First-principles data

RPBE predicts that the Mo monomer on a monolayer of Zn strained pseudomorphically to Cu(100) (remark: not checked against measurements; the adatom is metastable, as it's lower once it enters or rearranges the surface; the adatom is partly embedded, or the surface buckles under it; the added element's arrangement is assumed) has an activation energy for adatom hopping along the easiest direction of 0.387 eV.
r2SCAN+rVV10 predicts that a lone Cu adatom on the Ru(0001)-(1×1)-H surface with H at the fcc sites (remark: this method missed its lab check on barriers) has an activation energy for adatom hopping along the easiest direction of 0.317 eV.
RPBE gives the Ru monomer on Mo(110) with a quarter of the first-layer atoms replaced by Pt (remark: not checked against measurements; the added element's arrangement is assumed) an activation energy for adatom hopping along the easiest direction of 1.008 eV and an activation energy for adatom exchange with a surface atom of 0.818 eV.
RPBE predicts that an isolated Mo adatom on W(100) (remark: the same calculation in r2SCAN+rVV10 missed its lab check on barriers) has an activation energy for adatom hopping along the easiest direction of 1.838 eV, an activation energy for surface diffusion by hopping, second-lowest-barrier direction of 2.186 eV and an activation energy for adatom exchange with a surface atom of 2.188 eV.
GGA-PBEsol predicts that the Mo monomer on Ta(110) with a quarter of the first-layer atoms replaced by Co (remark: not checked against measurements; the adatom is metastable, as it's lower once it enters or rearranges the surface; the added element's arrangement is assumed) has an activation energy for adatom hopping along the easiest direction of 1.892 eV and an activation energy for adatom exchange with a surface atom of 0.198 eV.
RPBE gives Mo/Cu(2 ML)/Co(0001) (single adatom, pseudomorphic film) (remark: not checked against measurements; the added element's arrangement is assumed) an activation energy for adatom hopping along the easiest direction of 0.011 eV.
RPBE gives an Ag monomer on Ag(100) (remark: the same calculation in r2SCAN+rVV10 missed its lab check on barriers) an activation energy for adatom hopping along the easiest direction of 0.398 eV and an activation energy for adatom exchange with a surface atom of 0.532 eV.
r2SCAN+rVV10 gives a single Ti adatom on uncoated AlN(10$\bar{1}$0) (remark: this method missed its lab check on barriers; the adatom is metastable, as it's lower once it enters or rearranges the surface; assumes that the spin changes freely along the path) an activation energy for adatom hopping along the easiest direction of 0.780 eV and an activation energy for surface diffusion by hopping, second-lowest-barrier direction of 2.170 eV.
r2SCAN+rVV10 gives an isolated Mo adatom on Rh(110) (remark: this method missed its lab check on barriers; the adatom is metastable, as it's lower once it enters or rearranges the surface; the slab's magnetism may be an artefact) an activation energy for adatom hopping along the easiest direction of 0.357 eV, an activation energy for surface diffusion by hopping, second-lowest-barrier direction of 1.681 eV and an activation energy for adatom exchange with a surface atom of 0.345 eV.
r2SCAN+rVV10 gives a single Au adatom on bare α-Al2O3(0001) (remark: this method missed its lab check on barriers) an activation energy for adatom hopping along the easiest direction of 0.244 eV.
r2SCAN+rVV10 gives an adsorbed W monomer on clean W$_2$N(001) in the tetragonal β-Mo$_2$N-type phase (remark: this method missed its lab check on barriers; the adatom is metastable, as it's lower once it enters or rearranges the surface; it may sink or react before it hops; the slab's magnetism may be an artefact; the surface is metastable, as it has a lower form) an activation energy for adatom hopping along the easiest direction of 1.377 eV.
RPBE gives an isolated Ag adatom on Ir(111) (remark: the same calculation in r2SCAN+rVV10 missed its lab check on barriers) an activation energy for adatom hopping along the easiest direction of 0.087 eV.